| Formula | Space group | System | Theory | Result |
|---|---|---|---|---|
| orthorhombic Sb2Se2S | Pnma | carriers: electrons | HSE06 | HSE06 conduction-band effective mass in the light-mass direction 0.31 m₀; HSE06 conduction-band effective mass in the heavy-mass direction 0.99 m₀; density of states effective mass for electrons mde with the HSE06 hybrid functional 0.66 m₀; assured electron density-of-states effective mass (HSE06) 0.65 m₀; Nv*K* (electrons, HSE06) 1.9; assured electron complexity factor (HSE06) 1.9 |
| tetragonal ordered MgSe0.2S0.8 | I4/mmm | carriers: electrons | HSE06 | HSE06 conduction-band effective mass in the light-mass direction 0.34 m₀; HSE06 conduction-band effective mass in the heavy-mass direction 0.35 m₀; assured electron density-of-states effective mass (HSE06) 0.35 m₀; Nv*K* (electrons, HSE06) 2.8; assured electron complexity factor (HSE06) 1.1; minimum vertical separation between the two lowest conduction bands near the CBM (HSE06) 0.24 eV |
| orthorhombic BeTl2Cl4 | Pnma | carriers: electrons | HSE06 | HSE06 conduction-band effective mass in the light-mass direction 1.28 m₀; HSE06 conduction-band effective mass in the heavy-mass direction 3.88 m₀; assured electron density-of-states effective mass (HSE06) 2.35 m₀; Nv*K* (electrons, HSE06) 2.1; assured electron complexity factor (HSE06) 1.3; minimum vertical separation between the two lowest conduction bands near the CBM (HSE06) 0.00 eV |
| rhombohedral InGeSe | R-3m | carriers: electrons | HSE06 | HSE06 conduction-band effective mass in the light-mass direction 0.08 m₀; HSE06 conduction-band effective mass in the heavy-mass direction 0.08 m₀; assured electron density-of-states effective mass (HSE06) 0.08 m₀; Nv*K* (electrons, HSE06) 0.9; assured electron complexity factor (HSE06) 0.9; minimum vertical separation between the two lowest conduction bands near the CBM (HSE06) 0.87 eV |